Calculations on the Sc + Ba system (two neutral atoms in free space) (lowest electronic state found, relative to the separated-atom limit) with scalar-relativistic r2SCAN (remark: not checked against measurements) yield an interaction potential at an internuclear distance of 0.6 Å of 1066.3 eV, an interaction potential at an internuclear distance of 0.7 Å of 633.7 eV, an interaction potential at an internuclear distance of 0.8 Å of 404.0 eV, an interaction potential at an internuclear distance of 0.9 Å of 269.7 eV, an interaction potential at an internuclear distance of 1 Å of 181.9 eV and an interaction potential at an internuclear distance of 1.1 Å of 121.2 eV. With scalar-relativistic MP2, we obtain for an isolated pair of neutral Re and Pb atoms (lowest electronic state found, relative to the separate atoms) (remark: not checked against measurements) an interaction potential at an internuclear distance of 0.45 Å of 8066.3 eV, an interaction potential at an internuclear distance of 1 Å of 358.6 eV and an interaction potential at an internuclear distance of 1.1 Å of 230.6 eV. With scalar-relativistic r2SCAN, we obtain for the Na + Pd system (two neutral atoms in free space) (lowest electronic state found, relative to the separated-atom limit) (remark: not checked against measurements) an interaction potential at an internuclear distance of 0.5 Å of 987.8 eV, an interaction potential at an internuclear distance of 0.6 Å of 554.0 eV, an interaction potential at an internuclear distance of 0.7 Å of 330.8 eV, an interaction potential at an internuclear distance of 0.8 Å of 205.8 eV, an interaction potential at an internuclear distance of 0.9 Å of 131.0 eV and an interaction potential at an internuclear distance of 1 Å of 83.82 eV. Calculations on an isolated pair of neutral Be and Ag atoms (lowest electronic state found, relative to the separate atoms) with scalar-relativistic Hartree-Fock (remark: not checked against measurements) yield an interaction potential at an internuclear distance of 0.9 Å of 55.40 eV, an interaction potential at an internuclear distance of 1 Å of 34.34 eV, an interaction potential at an internuclear distance of 1.1 Å of 21.83 eV, an interaction potential at an internuclear distance of 1.2 Å of 14.19 eV, an interaction potential at an internuclear distance of 1.3 Å of 9.354 eV and an interaction potential at an internuclear distance of 1.4 Å of 6.193 eV. With scalar-relativistic ωB97M-V, we obtain for the Rb + Te system (two neutral atoms in free space) (lowest electronic state found, relative to the separated-atom limit) (remark: not checked against measurements) an interaction potential at an internuclear distance of 0.3 Å of 11242.2 eV, an interaction potential at an internuclear distance of 0.35 Å of 7704.3 eV, an interaction potential at an internuclear distance of 0.4 Å of 5336.5 eV, an interaction potential at an internuclear distance of 0.45 Å of 3787.9 eV, an interaction potential at an internuclear distance of 0.5 Å of 2784.2 eV and an interaction potential at an internuclear distance of 0.6 Å of 1617.6 eV. With scalar-relativistic LDA, we obtain for the H + Al system (two neutral atoms in free space) (lowest electronic state found, relative to the separated-atom limit) (remark: not checked against measurements) an interaction potential at an internuclear distance of 1.2 Å of -1.245 eV and an interaction potential at an internuclear distance of 1.3 Å of -2.243 eV. Calculations on an isolated pair of neutral Sr and Rh atoms (lowest electronic state found, relative to the separate atoms) with scalar-relativistic CCSD(T) (remark: not checked against measurements; less sure, as one determinant describes the pair poorly) yield an interaction potential at an internuclear distance of 1.8 Å of 0.966 eV, an interaction potential at an internuclear distance of 2 Å of -1.094 eV and an interaction potential at an internuclear distance of 2.2 Å of -1.519 eV. With scalar-relativistic ωB97M-V, we obtain for an isolated pair of neutral Be and Cs atoms (lowest electronic state found, relative to the separate atoms) (remark: not checked against measurements) an interaction potential at an internuclear distance of 2.6 Å of 0.758 eV, an interaction potential at an internuclear distance of 2.8 Å of 0.459 eV, an interaction potential at an internuclear distance of 3 Å of 0.287 eV and an interaction potential at an internuclear distance of 3.25 Å of 0.058 eV. Calculations on the Mo + Ir system (two neutral atoms in free space) (lowest electronic state found, relative to the separated-atom limit) with scalar-relativistic LDA (remark: not checked against measurements) yield an interaction potential at an internuclear distance of 0.8 Å of 657.3 eV, an interaction potential at an internuclear distance of 0.9 Å of 387.1 eV and an interaction potential at an internuclear distance of 1 Å of 230.2 eV. Calculations on the B + K system (two neutral atoms in free space) (lowest electronic state found, relative to the separated-atom limit) with scalar-relativistic LDA (remark: not checked against measurements) yield an interaction potential at an internuclear distance of 1.3 Å of 7.421 eV, an interaction potential at an internuclear distance of 1.4 Å of 5.056 eV, an interaction potential at an internuclear distance of 1.5 Å of 3.422 eV, an interaction potential at an internuclear distance of 1.6 Å of 2.219 eV, an interaction potential at an internuclear distance of 1.8 Å of 0.583 eV and an interaction potential at an internuclear distance of 2 Å of -0.376 eV. Calculations on the Si + Cs system (two neutral atoms in free space) (lowest electronic state found, relative to the separated-atom limit) with scalar-relativistic r2SCAN (remark: not checked against measurements) yield an interaction potential at an internuclear distance of 2 Å of 3.257 eV, an interaction potential at an internuclear distance of 2.2 Å of 1.114 eV, an interaction potential at an internuclear distance of 2.4 Å of 0.048 eV, an interaction potential at an internuclear distance of 2.6 Å of -0.965 eV and an interaction potential at an internuclear distance of 2.8 Å of -1.543 eV. Calculations on the Ti + Lu system (two neutral atoms in free space) (lowest electronic state found, relative to the separated-atom limit) with scalar-relativistic PBE0 (remark: not checked against measurements) yield an interaction potential at an internuclear distance of 0.3 Å of 8793.0 eV, an interaction potential at an internuclear distance of 0.35 Å of 5849.7 eV, an interaction potential at an internuclear distance of 0.4 Å of 3987.6 eV, an interaction potential at an internuclear distance of 0.45 Å of 2765.8 eV, an interaction potential at an internuclear distance of 0.5 Å of 1966.7 eV and an interaction potential at an internuclear distance of 0.6 Å of 1066.1 eV. Calculations on the Y + Pt system (two neutral atoms in free space) (lowest electronic state found, relative to the separated-atom limit) with scalar-relativistic LDA (remark: not checked against measurements) yield an interaction potential at an internuclear distance of 0.35 Å of 10245.8 eV, an interaction potential at an internuclear distance of 0.4 Å of 7049.3 eV, an interaction potential at an internuclear distance of 0.45 Å of 4942.7 eV, an interaction potential at an internuclear distance of 0.5 Å of 3499.1 eV, an interaction potential at an internuclear distance of 0.6 Å of 1873.8 eV and an interaction potential at an internuclear distance of 0.7 Å of 1082.5 eV. Calculations on the As + Rh system (two neutral atoms in free space) (lowest electronic state found, relative to the separated-atom limit) with scalar-relativistic ωB97M-V (remark: not checked against measurements) yield an interaction potential at an internuclear distance of 0.3 Å of 9236.3 eV, an interaction potential at an internuclear distance of 0.35 Å of 6159.9 eV, an interaction potential at an internuclear distance of 0.4 Å of 4302.8 eV, an interaction potential at an internuclear distance of 0.45 Å of 3113.3 eV, an interaction potential at an internuclear distance of 0.5 Å of 2220.7 eV and an interaction potential at an internuclear distance of 0.6 Å of 1181.0 eV. Calculations on the Ti + Hg system (two neutral atoms in free space) (lowest electronic state found, relative to the separated-atom limit) with scalar-relativistic LDA (remark: not checked against measurements) yield an interaction potential at an internuclear distance of 1.3 Å of 46.43 eV, an interaction potential at an internuclear distance of 1.4 Å of 31.10 eV, an interaction potential at an internuclear distance of 1.5 Å of 20.81 eV, an interaction potential at an internuclear distance of 1.6 Å of 13.70 eV, an interaction potential at an internuclear distance of 1.8 Å of 5.584 eV and an interaction potential at an internuclear distance of 2 Å of 1.819 eV. Calculations on an isolated pair of neutral Co and Ir atoms (lowest electronic state found, relative to the separate atoms) with scalar-relativistic ωB97M-V (remark: not checked against measurements) yield an interaction potential at an internuclear distance of 0.35 Å of 7425.3 eV, an interaction potential at an internuclear distance of 0.4 Å of 5015.1 eV, an interaction potential at an internuclear distance of 0.45 Å of 3507.3 eV, an interaction potential at an internuclear distance of 0.5 Å of 2520.1 eV, an interaction potential at an internuclear distance of 0.6 Å of 1348.9 eV and an interaction potential at an internuclear distance of 0.7 Å of 730.1 eV. Calculations on the Ni + Cd system (two neutral atoms in free space) (lowest electronic state found, relative to the separated-atom limit) with scalar-relativistic MP2 (remark: not checked against measurements) yield an interaction potential at an internuclear distance of 0.8 Å of 367.8 eV, an interaction potential at an internuclear distance of 0.9 Å of 231.6 eV, an interaction potential at an internuclear distance of 1 Å of 148.2 eV, an interaction potential at an internuclear distance of 1.1 Å of 95.32 eV, an interaction potential at an internuclear distance of 1.2 Å of 61.33 eV and an interaction potential at an internuclear distance of 1.3 Å of 39.10 eV. Calculations on the Ga + Ag system (two neutral atoms in free space) (lowest electronic state found, relative to the separated-atom limit) with scalar-relativistic LDA (remark: not checked against measurements) yield an interaction potential at an internuclear distance of 0.7 Å of 661.3 eV, an interaction potential at an internuclear distance of 0.8 Å of 404.4 eV, an interaction potential at an internuclear distance of 0.9 Å of 254.1 eV, an interaction potential at an internuclear distance of 1 Å of 161.0 eV, an interaction potential at an internuclear distance of 1.1 Å of 100.7 eV and an interaction potential at an internuclear distance of 1.2 Å of 62.33 eV. With scalar-relativistic MP2, we obtain for the B + Ta system (two neutral atoms in free space) (lowest electronic state found, relative to the separated-atom limit) (remark: not checked against measurements; lacks spin-orbit coupling, which matters here; less sure, as one determinant describes the pair poorly) an interaction potential at an internuclear distance of 1.3 Å of 6.589 eV and an interaction potential at an internuclear distance of 1.4 Å of 2.447 eV. With scalar-relativistic Hartree-Fock, we obtain for the Ne + Te system (two neutral atoms in free space) (lowest electronic state found, relative to the separated-atom limit) (remark: not checked against measurements) an interaction potential at an internuclear distance of 1.8 Å of 4.363 eV, an interaction potential at an internuclear distance of 2 Å of 2.790 eV, an interaction potential at an internuclear distance of 2.2 Å of 1.557 eV, an interaction potential at an internuclear distance of 2.4 Å of 0.861 eV, an interaction potential at an internuclear distance of 2.6 Å of 0.471 eV and an interaction potential at an internuclear distance of 2.8 Å of 0.255 eV. Calculations on the Co + Hg system (two neutral atoms in free space) (lowest electronic state found, relative to the separated-atom limit) with scalar-relativistic PBE0 (remark: not checked against measurements) yield an interaction potential at an internuclear distance of 1.4 Å of 32.38 eV, an interaction potential at an internuclear distance of 1.5 Å of 21.44 eV, an interaction potential at an internuclear distance of 1.6 Å of 13.96 eV, an interaction potential at an internuclear distance of 1.8 Å of 5.620 eV, an interaction potential at an internuclear distance of 2 Å of 1.982 eV and an interaction potential at an internuclear distance of 2.2 Å of 0.501 eV. Calculations on the S + La system (two neutral atoms in free space) (lowest electronic state found, relative to the separated-atom limit) with scalar-relativistic Hartree-Fock (remark: not checked against measurements) yield an interaction potential at an internuclear distance of 0.25 Å of 9337.3 eV, an interaction potential at an internuclear distance of 0.3 Å of 6164.7 eV, an interaction potential at an internuclear distance of 0.35 Å of 4146.0 eV, an interaction potential at an internuclear distance of 0.4 Å of 2904.7 eV, an interaction potential at an internuclear distance of 0.45 Å of 2112.2 eV and an interaction potential at an internuclear distance of 0.5 Å of 1581.9 eV. With scalar-relativistic LDA, we obtain for the Ba + Au system (two neutral atoms in free space) (lowest electronic state found, relative to the separated-atom limit) (remark: not checked against measurements) an interaction potential at an internuclear distance of 0.9 Å of 555.6 eV, an interaction potential at an internuclear distance of 1 Å of 346.4 eV, an interaction potential at an internuclear distance of 1.1 Å of 217.5 eV, an interaction potential at an internuclear distance of 1.2 Å of 137.9 eV, an interaction potential at an internuclear distance of 1.3 Å of 88.11 eV and an interaction potential at an internuclear distance of 1.4 Å of 56.44 eV. Calculations on the Mn + Os system (two neutral atoms in free space) (lowest electronic state found, relative to the separated-atom limit) with scalar-relativistic LDA (remark: not checked against measurements) yield an interaction potential at an internuclear distance of 0.3 Å of 10416.7 eV, an interaction potential at an internuclear distance of 0.35 Å of 6910.7 eV, an interaction potential at an internuclear distance of 0.4 Å of 4680.8 eV, an interaction potential at an internuclear distance of 0.45 Å of 3262.9 eV, an interaction potential at an internuclear distance of 0.5 Å of 2339.3 eV and an interaction potential at an internuclear distance of 0.6 Å of 1264.7 eV.